Calculated properties

When orthorhombic YGe3 (Cmcm) is calculated with DFT (LDA), the theoretical E_g is 0.00 eV.
When triclinic FeAuIBr3 (P1) is calculated with rev-vdW-DF2 (remark: doubtful), the direction-averaged hole mass m_h (harmonic mean) is 1.038 m_e.
When tetragonal PtNi4Pd4 (I4/mmm) is calculated with DFT-PBEsol, the density of states within about 0.2 eV of the Fermi energy is 1.555 states/eV per atom, the spin polarisation near the Fermi level is -71.51 % and the largest atomic spin magnetic moment is 0.797 μB.
We ran DFT-PBEsol on cubic Nb7Ge (Pm-3) and found that its volume is 17.3 Å³/atom.
We ran PET-OMat-S (machine-learned potential) on Pd2CuGa (P4/mmm) (+1.6% biaxial strain in the (001) plane, other dimensions held) and found that its lowest ω_opt(Γ) (< 0 if imaginary) is 96.40 cm⁻¹.
When In3Al3As4Sb2 (Cm) is calculated with r2SCAN-L (remark: doubtful: the gap is so narrow that the bands may be inverted), the electron effective mass m* is 0.06 m_e.
We ran DFT-HSE06 on orthorhombic MgGe6 (Cmcm) (constrained to the NaGe6 lattice) and found that its density of states within about 0.4 eV of the Fermi energy is 0.262 states/eV per atom.
We ran DFT-r2SCAN on tetragonal AgBSe2 (I-42d) (remark: without LO-TO splitting) and found that its highest Γ-point phonon frequency is 580 cm⁻¹.